## Al on Ga's site with added F near the interface of amorphous SiO2 on amorphous InGaZnO4 (model 2), 6.4 Å into the amorphous InGaZnO4 from interface 1
HSE06 results
remark: one site in one model; includes a wider rearrangement of the stack; its depth differs with its charge; not checked against measurements
ΔE_pass relative to F2 molecules, EF at mid-gap of a-InGaZnO4 (negative = exothermic): -1.46 eV
ΔE of the reaction defect + HF → passivated defect + 1/2 H2 at EF = midgap of amorphous InGaZnO4 (ΔE < 0 exothermic): 1.44 eV

## C2H2 on the (111) surface of rhodium
detailed balance with unit sticking on rev-vdW-DF2 results
remark: this method missed its lab check on binding energies
desorption rate constant at 200 °C, log10(k/s⁻¹): -13.0
desorption rate constant at 300 °C, log10(k/s⁻¹): -7.8
desorption rate constant at 400 °C, log10(k/s⁻¹): -4.2

## H⁺ fragment ion production via e⁻ + PHCl2 → PCl2 + H⁺ + 2e⁻ in the gas phase
r²SCAN-D4//ωB97X-D3(BJ) results
remark: not checked against measurements
0 K thermochemical threshold energy: 16.49 eV

## hydroxylated monoclinic ZrO2(-111), with 4.5 bridging OH per nm², MoO2Cl2 adsorbed on a full inhibitor layer of butylphosphonic acid (bound by BuPO3H2 + OH* → PC4H10O3* + H2O; 4.5 per nm²), 1.33 nm² cell, gas at 10 Pa
transition-state theory on HSE06-D3(BJ)//r²SCAN+rVV10 results
remark: not checked against measurements; the reference layer relaxed to a lower form; with estimated vibrations
log10 of the equilibrium fractional coverage by the intact molecule at 400 °C, ignoring reactions: -8.8

## InGaZnO4 (IGZO) (P2/m, monoclinic), Cr replacing Ga, Ga and Zn ordered in rows, charge 0, spin 3/2, about Cs symmetry, nucleus: In with 6 O at 2.16 to 2.25 Å, 3.67 Å from the atom with the most spin
HSE06 results
indium-115 quadrupole coupling constant eQV_zz/h: 208 MHz
asymmetry parameter η: 0.52
integrated spin magnetization in the atom's Voronoi volume: 0.002 electrons
s-orbital spin population in the atom's PAW sphere: 0.001 electrons
p-projected spin magnetization within the atom's PAW sphere: 0.001 electrons

## amorphous SiO2 with 4.1 OH/nm², (cyclopentadienyl)indium adsorbed on a full inhibitor layer of (dimethylamino)trimethylsilane (bound by SiMe3(NMe2) + H* → SiC3H9* + C2H7N; 2.8 per nm²), cell footprint 1.45 nm²
HSE06-D3(BJ)//r²SCAN+rVV10 results
remark: not checked against measurements; one patch of a glass that a learned potential made; the slab has a lower form
adsorption energy for molecular (undissociated) adsorption, negative if favorable: -0.48 eV

## clean (110) facet of W, reaction Ru(EtCp)2 → C14H17Ru* + H* (by C-H scission; Ru(EtCp)2 = bis(ethylcyclopentadienyl)ruthenium) at a full inhibitor layer of acetylacetone (enol) (bound by Hacac → C5H7O2* + ½ H2; 2.7 per nm²), 1.48 nm² slab cell, gas phase at 10 Pa
transition-state theory on r²SCAN+rVV10 results
remark: not checked against measurements; an unconfirmed saddle; assumes that the H is carried off; with estimated vibrations
common logarithm of the net per-site reaction rate in s⁻¹ at 150 °C, competition from other reactions ignored: -13.0
common logarithm of the net per-site reaction rate in s⁻¹ at 250 °C, competition from other reactions ignored: -10.9
common logarithm of the net per-site reaction rate in s⁻¹ at 350 °C, competition from other reactions ignored: -9.4

## reaction Sc(CH3NC(CH3)NCH2)* → Sc* + CH3NC(CH3)NCH2* on Al/Sc-terminated Al3Sc(111) precovered with 12.1 N per nm², 1.16 nm² of surface per periodic cell
RPBE//rev-vdW-DF2 results
remark: the surface itself rearranges; the layer rearranges into a lower form than its reference; the layer has a lower arrangement that the search missed; counts from the reactant's rearranged layer; the top may be too high, as its layer is in a higher form than the reactant's; may include a further rebuilding of the surface; only an estimate, as no saddle converged
transition-state energy relative to the adsorbed reactant: 1.81 eV

## thermal atomic layer deposition of Ru on Ru(10-15) from Ru(tmm)(CO)3 and O3, with the metal precursor dosed first, doses: 10 Pa for 2 s then 100 Pa for 10 s, with 5 s purges, tmm: trimethylenemethane
a mean-field microkinetic model on RPBE//rev-vdW-DF2 (worse than guessing on published processes) results
remark: this model missed its lab check; every site acts as a step edge in the model; the precursor already loosens a ligand as it lands; the model has no sink for the precursor's carbon, so any that stays limits growth; saturation is unsure, as dense layers rebuild the surface; self-limited growth
net Ru atom uptake per ALD cycle at 200 °C: 3.0 atoms/nm²

## surface-hydroxylated m-HfO2(-111) (2.3 OH_t and 2.3 OH_br per nm²), surface Hf atom (bonded to 6 O, and to Cl of the adsorbate; 1.6 Å below the adsorbate-free surface's top heavy atom; one of 2 alike) beside the adsorbed product of the step O-H* + TiCl4 → O-TiCl3* + HCl, adsorbed at an areal density of 0.76/nm²
r²SCAN ΔSCF on r²SCAN+rVV10 geometries results
remark: its lab check passed, but had no case like this; its calibration, in a metal, may not carry over; the product may have lower forms; less sure for a transition metal in a compound
Hf 4f7/2 BE (vs. E_vac of the adsorbate-free surface, one-point calibration to experiment): 21.56 eV

## step in which adsorbed CH2C(O)CHC(CH2)O and adsorbed O react to give adsorbed CH2C(O)CHC(CH)O and adsorbed OH on Mo(321)
rev-vdW-DF2 results
remark: this method missed its lab check
activation barrier with respect to the separately adsorbed reactants: 1.27 eV

## diffusion of the W vacancy along the (114)[1-10] symmetric tilt grain boundary in C11b WSi2
RPBE results
remark: not checked against measurements
migration activation energy Ea,m parallel to [1-10]: 3.14 eV
migration activation energy Ea,m parallel to [22-1]: 3.14 eV
excess migration barrier over bulk for the easiest direction: -2.60 eV
migration barrier in the easiest direction minus the bulk's, plus the segregation energy: -3.81 eV

## the gas-phase reaction Al(CH3O)I2 → Al(CH3O)I + I
optB88-vdW//PBE0-D3(BJ) results
remark: not checked against measurements
reaction enthalpy ΔrH at T = 298 K: 310.1 kJ mol⁻¹

## HfSi (hafnium monosilicide) (Pnma, orthorhombic), (2 0 1) facet, outer planes as cut: HfSi/Si/Si/HfSi at depths of 0.0/0.6/0.9/1.6 Å, axes: 6.9 × 3.8 × 5.2 Å
r²SCAN+rVV10//rev-vdW-DF2 results
remark: not checked against measurements
surface energy per unit area (at mid-range chemical potentials): 2.96 J m⁻²

## gas-phase reaction AlH2F → AlHF + H
a collision-limit estimate on ωB97M-V//PBE0-D3(BJ) results
remark: not checked against measurements
upper-bound log10 k(p→∞) at 200 °C, with k in s⁻¹: -22.7
upper-bound log10 k(p→∞) at 300 °C, with k in s⁻¹: -15.8
upper-bound log10 k(p→∞) at 400 °C, with k in s⁻¹: -10.9

## β-gallium oxide (C2/m, monoclinic), complex formed by Hf replacing Ga and a Ga vacancy defect, in the lowest-energy configuration along its migration path
r²SCAN results
remark: depends on the cell's size; not checked against measurements
algebraically smallest eigenvalue of Pij, the elastic dipole tensor, in the -2 charge state with EF at the valence-band edge (positive if the crystal expands): 1.6 eV
middle eigenvalue of the elastic dipole tensor, charge state -2, EF at the valence band maximum (positive for lattice expansion): 8.6 eV
largest elastic dipole eigenvalue at charge -2, Fermi energy at the valence-band maximum (positive if the lattice expands): 18.1 eV